Calculated properties

Si dangling bond (backed by one Ge, one O and one Si) with added F near the interface of SiO2 on Si0.5Ge0.5(001) strained to Si, 0.7 Å into the Si0.5Ge0.5 from interface 2
functional: HSE
remark: one site in one model; the site was built around H, so may be tight; a lower structure may be missing; not checked against measurements
passivation reaction energy relative to F<sub>2</sub> molecules, with the Fermi level at Si<sub>0.5</sub>Ge<sub>0.5</sub> midgap (negative if exothermic): -4.82 eV
passivation ΔE (exothermic negative) for reaction with HF giving off 1/2 H<sub>2</sub>, Fermi level at gap center of Si<sub>0.5</sub>Ge<sub>0.5</sub>: -1.91 eV

β-Si<sub>3</sub>N<sub>4</sub>(0001) surface with 6.0 NH<sub>2</sub>/nm² and 6.0 NH/nm², reaction N-H* + AlMeCl2 → N-AlCl2* + CH4 (first ligand exchange), 1.50 nm² cell
functional: r2SCAN+rVV10
change in zero-point energy from the adsorbed initial state to the transition state: -0.15 eV
zero-point vibrational energy (ZPVE) correction to the transition state energy with respect to the isolated reactants: -0.07 eV
zero-point energy correction to the adsorption energy before reaction: 0.08 eV
change in zero-point energy from isolated reactants to isolated products: -0.01 eV

C (carbon) (space group Fd-3m), substitutional Ir impurity (Ir<sub>C</sub>), net spin 1 μB at charge 0 and 0 μB at charge -1
functional: r²SCAN
remark: from an extrapolated curve; such barriers missed their lab check, and real ones can be far lower
classical electron capture barrier at charge 0 from the configuration coordinate diagram: 0.09 eV

surface reaction cyclo[CCCH<sub>2</sub>CHCHCHCHCH<sub>2</sub>]ad → cyclo[CCCH<sub>2</sub>CHCHCHCHCH]ad + Had on Al/Cu-terminated θ-CuAl<sub>2</sub>(101)
functional: rev-vdW-DF2
remark: this method missed its lab check
E<sub>TS</sub> − E<sub>IS</sub>, with the adsorbed reactant as initial state: 1.12 eV

Sn(NMe2)4 adsorbed on hydroxylated wurtzite ZnO(0001), with 5.6 bridging OH per nm², coverage 0.92 per nm², intact
functional: rev-vdW-DF2//r2SCAN+rVV10
remark: not checked against measurements; the slab has an unscreened polarization field; a bond of the surface opens
ΔE<sub>ads</sub> (negative means binding): -2.25 eV

H-precovered GaN(0001), reaction site excepted, reaction H2O(g) + C2H5* → OH* + C2H6(g) (exchange with a surface group; the molecule's H atom bonds to the surface group's C atom, and the rest of the molecule stays on the surface) at a surface Ga atom, H on three top atoms in four, a neighbouring Ga bears H, 1.05 nm² cell
functional: HSE06-D3(BJ)//r2SCAN+rVV10
remark: not checked against measurements
adsorption energy prior to reaction, negative for binding: -1.33 eV
overall reaction energy, from separated reactants to separated products: -0.40 eV
E<sub>rxn</sub> with the gaseous product still adsorbed, relative to the separated reactants: -0.92 eV
desorption energy of the gaseous product: 0.52 eV

Ge (germanium), pair made of a substitutional Bi impurity and the vacancy (Bi<sub>Ge</sub>–Vac<sub>Ge</sub>), at the measured lattice, charge 0, spin 1/2, about Cs symmetry, nucleus: Ge with 4 Ge at 2.45 to 2.48 Å, 4.2 Å from the atom with the most spin, mean of 2 alike
functional: DD-PBE0 on HSE06 geometries
remark: probably depends on the cell's size; sensitive to the k-mesh
site spin magnetisation (Voronoi-cell integration): 0.019 electrons

cuprite cuprous oxide, Rh-on-Cu substitution (Rh<sub>Cu</sub>)
functional: r²SCAN
remark: the spin is unsure
number of unpaired electrons in the +1 charge state: 1
number of unpaired electrons in the -1 charge state: 1
on-site magnetic moment of Rh in the +1 charge state, integrated over the PAW sphere: 0.59 μ_B
on-site magnetic moment of Rh in the -1 charge state, integrated over the PAW sphere: 0.31 μ_B

amorphous indium gallium oxide with an atomic In:Ga ratio of 2:1, O atom (bonded to 2 In and 2 Ga; 3.79 Å from the defect) at an O vacancy (charge +2; the missing O was bonded to 1 In and 2 Ga; nearest metals Ga at 2.1 Å, In at 2.2 Å, Ga at 2.6 Å, Ga at 2.8 Å and In at 3.6 Å)
functional: HSE06 on r2SCAN geometries
remark: such values missed their lab check; a learned potential made the glass; includes a lasting rearrangement of the glass
¹⁷O quadrupolar coupling constant C_Q: 1.80 MHz

β-Ga<sub>2</sub>O<sub>3</sub>(010) with a hydroxyl coverage of 5.8 terminal plus 5.8 bridging OH per nm², reaction O-H* + ZnEt2 → O-ZnEt* + C2H6 (first ligand exchange), 1.37 nm² cell
functional: HSE06-D3(BJ)//r2SCAN+rVV10
computed E<sub>LUMO</sub> − E<sub>HOMO</sub> of the thin slab before the step (surface states counted): 4.62 eV
slab HOMO energy vs. vacuum before reaction: -7.79 eV
E<sub>LUMO</sub> of the slab vs. vacuum (before the step): -3.17 eV
computed thin-slab band gap including surface states at the transition state: 2.79 eV
computed final-state band gap E<sub>g</sub> of the thin slab (with surface states, without any gas-phase product): 3.20 eV
position of the slab's highest filled level on the vacuum scale following the reaction and release of any volatile product: -6.44 eV

Hf<sub>0.25</sub>Zr<sub>0.75</sub>O<sub>2</sub> in the tetragonal P42/nmc phase with 3.12% titanium substitution on the cation sublattice, stress-free, one quasi-random Zr24Hf7TiO64 cell
functional: HSE
remark: not checked against measurements
one third of the trace of the optical dielectric tensor: 4.70

the gas-phase reaction MoHCl3(NCMe)2 → MoCl2(NCMe)2 + HCl, NCMe: acetonitrile
functional: ωB97M-V//PBE0-D3(BJ)
remark: not checked against measurements
free energy change ΔG for the reaction at 500 K, 1 bar: 2 kJ/mol
free energy change ΔG for the reaction at 700 K, 1 bar: -29 kJ/mol

reaction CH<sub>2</sub>CHCHCH<sub>2</sub>* + O* → CH<sub>2</sub>CHCHCH* + OH* on the Rh(100) surface
functional: r2SCAN+rVV10//rev-vdW-DF2
remark: not checked against measurements
ΔE<sub>rxn</sub> (species adsorbed separately): -0.04 eV

Si (silicon), pair made of a substitutional Pt impurity and a substitutional Zn impurity (Pt<sub>Si</sub>–Zn<sub>Si</sub>), in its lowest form at each charge
functional: DD-r2SCAN
algebraically smallest eigenvalue of P<sub>ij</sub>, the elastic dipole tensor, in the -1 charge state with E<sub>F</sub> at the valence-band edge (positive if the crystal expands): -4.9 eV
intermediate principal component of the defect elastic dipole in charge state -1, Fermi energy at the valence-band maximum, positive for a defect that expands the host: -1.6 eV
largest elastic dipole eigenvalue at charge -1, Fermi energy at the valence-band maximum (positive if the lattice expands): 6.4 eV

GaAs (gallium arsenide), pair made of an O-on-As substitution and interstitial H (O<sub>As</sub>–H<sub>i</sub>), charge +1, spin 1/2, about Cs symmetry, nucleus: As with 4 Ga at 2.43 to 2.45 Å, 2.43 Å from the atom with the most spin, mean of 2 alike
functional: DD-PBE0 on HSE06 geometries
remark: this charge is never the stable one
quadrupole coupling constant e²qQ/h of ⁷⁵As: 12.7 MHz
site spin magnetisation (Voronoi-cell integration): 0.051 electrons

adsorbate-free Al(111) surface, ordered monolayer of the thiol C4H10S (R-SH → RS* + ½ H2, R = butyl), 4.15 molecules per nm², 2 per cell
functional: r2SCAN+rVV10 on rev-vdW-DF2 geometries
remark: not checked against measurements
work function Φ of the uncoated substrate: 4.15 eV

wurtzite AlN (space group P63mc), Cr on Al's site, charge -2, spin 5/2, about C3v symmetry, nucleus: Cr with 4 N at 2.13 to 2.15 Å, part of the defect and with the most spin
functional: r2SCAN on HSE06 geometries
remark: transition-metal guests' couplings missed their lab check; the orbital term is left out, and may be large; in a test radical the isotropic part was over 25% off the all-electron value
Fermi contact hyperfine coupling of ⁵³Cr: 12.4 MHz
anisotropic hyperfine constant b of ⁵³Cr (A∥ = a + 2b): -0.09 MHz

monoclinic zirconia, pair made of a C-on-O substitution and a Si-on-Zr substitution (C<sub>O</sub>–Si<sub>Zr</sub>), charge +1, spin 1/2, on the O site with 4 Zr at a mean 2.21 Å, about C1 symmetry, nucleus: O with 3 Zr at 2.06 to 2.18 Å, 2.86 Å from the atom with the most spin
functional: r2SCAN on HSE06 geometries
remark: this charge is never the stable one; in a test radical the isotropic part was over 25% off the all-electron value
isotropic hyperfine parameter a for ¹⁷O: -7.28 MHz
anisotropic part b of the ¹⁷O hyperfine interaction (A∥ = a<sub>iso</sub> + 2b): -1.68 MHz

amorphous gallium zinc oxide with an atomic Ga:Zn ratio of 1:1, Zn atom (with a share of the trapped electrons; neighbours O at 1.96, 2.01 and 2.21 Å; nearest metal Ga at 2.38 Å; 1.82 Å from the defect) at an O vacancy with one H 4.0 Å away (charge -1; as H on metal; the missing O was bonded to 2 Ga and 2 Zn; the metals nearest to the vacant site are Ga at 1.3 Å, Zn at 1.8 Å, Zn at 2.1 Å, Zn at 3.2 Å and Zn at 3.4 Å)
functional: r²SCAN
remark: a learned potential made the glass; metals trap two of the electrons
sphere-projected s population difference for the same atom (defective minus defect-free): 0.09

amorphous Al2O3 on amorphous In3GaZn2O8, O atom (bonded to 1 Zn at 1.84 Å, 1 Ga at 1.86 Å and 1 In at 2.17 Å; 3.8 Å from the defect's centre; 1.8 Å into the amorphous In3GaZn2O8 from the interface) at an In vacancy with added 2 H (charge -1; 2.0 Å into the amorphous In3GaZn2O8 from the interface) in a stack
functional: r2SCAN ΔSCF on HSE06 geometries
remark: atoms' shifts narrowly missed their lab check; one small model of the interface
ΔE<sub>B</sub>(O 1s) referenced to the average line position inside the a-In<sub>3</sub>GaZn<sub>2</sub>O<sub>8</sub> layer without the defect: -0.70 eV

C2 on O/Ru(10-15) at an O precoverage of 8.9 atoms/nm², 1.35 nm² cell
functional: optB88-vdW//rev-vdW-DF2
remark: the same calculation in rev-vdW-DF2 missed its lab check on clean surfaces; the layer rearranges into a higher form than its reference, and a lower one may exist; the search may have missed a lower arrangement of the layer
formation energy with CH<sub>4</sub>(g) and H<sub>2</sub>(g) as reference states: 3.29 eV
adsorption energy relative to that on the clean surface (positive = destabilized): 1.24 eV

amorphous gallium zinc oxide with an atomic Ga:Zn ratio of 5:1, O atom (bonded to 3 Ga; 2.61 Å from the defect) (the higher in shift of 2 such) at an O vacancy holding two H (charge +2; as one H on metal and a hydroxyl; the missing O was bonded to 3 Ga; nearest metals Ga at 1.9 Å, Ga at 2.0 Å, Ga at 2.1 Å, Zn at 3.0 Å and Ga at 3.1 Å)
functional: r²SCAN
remark: not checked against measurements; a learned potential made the glass; without the cell's charged background, about 0.2 eV higher per unit of positive charge; with the core hole its sign may differ
initial-state contribution to the O 1s binding energy shift from the average over O atoms in the defect-free film: 0.42 eV
initial-state O 1s core-level shift (CLS) from the same atom's binding energy in the pristine structure: 0.21 eV

Ta_Ga-substituted α-Ga<sub>2</sub>O<sub>3</sub> (R-3c) at an Ta fraction of 1.56% on the Ga site, 6.5×10²⁰ cm⁻³, periodic array of neutral dopants, at the undoped r2SCAN lattice, site symmetry 1, no spin-orbit coupling
functional: TASK on r2SCAN geometries
remark: not checked against measurements; another form is close in energy, and other methods may prefer it; dopant states pin the Fermi level, so the carrier count is an estimate
net magnetic moment per dopant: 1.07 μ_B
local spin moment m_Ta: 0.79 μ_B
magnetic moment on the ligands of Ta: -0.04 μ_B

gaseous Cu(nacnac)(SMe2), name: (dimethyl sulfide)(N,N'-dimethyl-2,4-pentanediiminato)copper
functional: r2SCAN-D4//ωB97X-D3(BJ)
remark: not checked against measurements; the ion is at best metastable
negative-ion vertical detachment energy (ion made up of loosely held fragments): 0.59 eV

Mo-segregated Ru(0001)/wz-AlN(000-1) coincidence interface, N-terminated, one solute atom per 0.76 nm², matched at 4:3 surface cells, rotated by 30°, AlN strained by 0.5% and 0.5%
functional: GGA-PBEsol
remark: the same calculation in r2SCAN missed its lab check; an idealized interface, with no sites tried inside the AlN; includes a transfer of charge that parted faces wouldn't have
Rice-Wang strengthening energy per solute atom (positive = strengthening, negative = embrittling), solute remaining on the AlN surface: -1.62 eV

Si<sub>2</sub>N<sub>2</sub>O (amorphous), reaction Si-N + CH3OH → Si-OCH3 + H-N of one molecule with one Si-N bond, mean over 3 typical bonds
functional: rev-vdW-DF2 on r2SCAN+rVV10 geometries
remark: barely checked against measurements; a learned potential made the glass; probably about 0.2 eV too low, to judge by coupled cluster on molecules; at some sites the attacked bond doesn't fully break; at some sites it includes the molecule's move from another atom, where it may react more easily
activation energy relative to the molecule's lowest-energy state next to the bond: 1.83 eV

homogeneous gas reaction of Pt(CH<sub>3</sub>)<sub>2</sub>(CO) with N<sub>2</sub>O yielding PtO(CH<sub>3</sub>)<sub>2</sub>(CO) and N<sub>2</sub> by transfer of an oxygen atom
functional: PW6B95-D3(BJ)//ωB97X-D3(BJ)
remark: the same calculation in ωB97M-V missed its lab check on activation energies; a lower saddle may exist; a far lower saddle may exist
activation enthalpy at 298 K relative to the separated reactants on the singlet surface: 145.3 kJ/mol

protonolysis channel of the gas-phase RhCl3 + (CH3)3CNH2 reaction leading to Rh((CH3)3CNH)Cl2 + HCl
functional: PBE0-D3(BJ)//ωB97X-D3(BJ)
remark: the same calculation in ωB97M-V missed its lab check on activation energies; a ground state's spin is unsure
activation enthalpy at 298 K relative to the separated reactants on the singlet surface: -33.0 kJ/mol

RhAl (space group Pm-3m), Ti migration by the vacancy mechanism, on Rh's site, paired with a vacancy of Rh
functional: r²SCAN
remark: this method missed its lab check; an upper bound
activation energy of diffusion at a fixed vacancy concentration: 3.51 eV

zinc-blende CdTe (space group F-43m), Ni on Cd's site, net spin 2 μB at charge 0 and 1 μB at charge -1
functional: r²SCAN
remark: this method missed its lab check
ε(0/1-) − E<sub>v</sub>: 0.99 eV
E<sub>c</sub> − ε(0/1-): 0.18 eV
experimental value: CdTe (F-43m): defect level below the conduction band = 0.92 eV (for Ni, deep acceptor, Cd site)

gaseous Ru(PF3)5, 10 Pa in 100 Pa of N2
functional: unimolecular rate theory on ωB97M(2)//PBE0-D3(BJ)
remark: the same calculation in ωB97M-V missed its lab check on main-group rates
common logarithm of the upper bound to the total one-step unimolecular thermal decomposition rate in s⁻¹ at 200 °C: -1.2
common logarithm of the upper bound to the total one-step unimolecular thermal decomposition rate in s⁻¹ at 300 °C: 2.5

amorphous oxide with a metal composition of In:Ga:Zn = 2:1:1, Ga atom (bonded to 4 O; 3.26 Å from the defect) at an O vacancy (charge 0; the missing O was bonded to 3 In and 1 Zn; nearest metals In at 1.8 Å, Zn at 2.1 Å, In at 2.3 Å, In at 2.3 Å and Ga at 3.3 Å)
functional: r²SCAN
remark: such values missed their lab check; a learned potential made the glass; the sign means little, as η is near 1
gallium-71 quadrupolar coupling C_Q: 15.7 MHz
quadrupole asymmetry parameter η: 0.90